Simulation summary

| formula | space group | system | method | result |
|---|---|---|---|---|
| V2Sc3YB12 | #191 | spin-orbit: if heavy | phonons alone in r2SCAN, at 300 K | phonon contribution to the electrical resistivity at 300 K at the r2SCAN level, with any spin-orbit coupling (SOC) correction included 22.03 μΩ cm; conduction-electron mean free path at 300 K calculated with r2SCAN plus any correction for spin-orbit interaction 10.3 nm |
| Zr3Si2 | #127 | spin-orbit: if heavy | phonons alone in r2SCAN, at 300 K | phonon contribution to the electrical resistivity at 300 K at the r2SCAN level, with any spin-orbit coupling (SOC) correction included 34.14 μΩ cm; conduction-electron mean free path at 300 K calculated with r2SCAN plus any correction for spin-orbit interaction 4.7 nm |
| TaSiAs | #129 | spin-orbit: if heavy | the Boltzmann equation for a metal (on r2SCAN's electron-phonon coupling, with PBEsol's spin-orbit correction) | phonon contribution to the electrical resistivity at 300 K at the r2SCAN level, with any spin-orbit coupling (SOC) correction included 61.22 μΩ cm; smallest principal value of the phonon-limited resistivity tensor at 300 K 58.83 μΩ cm; ratio of the largest to the smallest principal resistivity 1.13; conduction-electron mean free path at 300 K calculated with r2SCAN plus any correction for spin-orbit interaction 7.3 nm; τ_Drude (300 K, r2SCAN, SOC-corrected where applicable) 16.1 fs; r2SCAN square-wire resistivity ρ (w = 8 nm, T = 300 K, any SOC correction included) 108.9 μΩ cm |
| Ni2YCaH6 | #225 | spin-orbit: if heavy | phonons alone in r2SCAN, at 300 K | phonon contribution to the electrical resistivity at 300 K at the r2SCAN level, with any spin-orbit coupling (SOC) correction included 10.76 μΩ cm; conduction-electron mean free path at 300 K calculated with r2SCAN plus any correction for spin-orbit interaction 17.3 nm |
| HfGeSi | #63 | spin-orbit: if heavy | the Boltzmann equation for a metal (on r2SCAN's electron-phonon coupling, with PBEsol's spin-orbit correction) | phonon contribution to the electrical resistivity at 300 K at the r2SCAN level, with any spin-orbit coupling (SOC) correction included 21.28 μΩ cm; smallest principal value of the phonon-limited resistivity tensor at 300 K 15.37 μΩ cm; ratio of the largest to the smallest principal resistivity 3.75; conduction-electron mean free path at 300 K calculated with r2SCAN plus any correction for spin-orbit interaction 11.2 nm; τ_Drude (300 K, r2SCAN, SOC-corrected where applicable) 14.8 fs; r2SCAN square-wire resistivity ρ (w = 8 nm, T = 300 K, any SOC correction included) 35.4 μΩ cm |
| MAX-phase GaTi2N | - | spin-orbit: if heavy | phonons alone in r2SCAN, at 300 K | phonon contribution to the electrical resistivity at 300 K at the r2SCAN level, with any spin-orbit coupling (SOC) correction included 21.91 μΩ cm; conduction-electron mean free path at 300 K calculated with r2SCAN plus any correction for spin-orbit interaction 7.7 nm |
| Sc4As3Te | #166 | spin-orbit: if heavy | the Boltzmann equation for a metal (on r2SCAN's electron-phonon coupling, with PBEsol's spin-orbit correction) | phonon contribution to the electrical resistivity at 300 K at the r2SCAN level, with any spin-orbit coupling (SOC) correction included 29.62 μΩ cm; phonon-limited resistivity at 300 K along the most conductive direction (r2SCAN, with any spin-orbit correction) 20.18 μΩ cm; ratio of worst-direction to best-direction resistivity in r2SCAN, after any SOC correction 22.88; conduction-electron mean free path at 300 K calculated with r2SCAN plus any correction for spin-orbit interaction 10.4 nm; τ_Drude (300 K, r2SCAN, SOC-corrected where applicable) 24.2 fs; r2SCAN square-wire resistivity ρ (w = 8 nm, T = 300 K, any SOC correction included) 37.9 μΩ cm |
| ScLuSb2 | #166 | spin-orbit: if heavy | the Boltzmann equation for a metal (on r2SCAN's electron-phonon coupling, with PBEsol's spin-orbit correction) | phonon contribution to the electrical resistivity at 300 K at the r2SCAN level, with any spin-orbit coupling (SOC) correction included 20.67 μΩ cm; phonon-limited resistivity at 300 K along the most conductive direction (r2SCAN, with any spin-orbit correction) 20.48 μΩ cm; ratio of worst-direction to best-direction resistivity in r2SCAN, after any SOC correction 1.01; conduction-electron mean free path at 300 K calculated with r2SCAN plus any correction for spin-orbit interaction 27.5 nm; τ_Drude (300 K, r2SCAN, SOC-corrected where applicable) 39.3 fs; r2SCAN square-wire resistivity ρ (w = 8 nm, T = 300 K, any SOC correction included) 89.7 μΩ cm |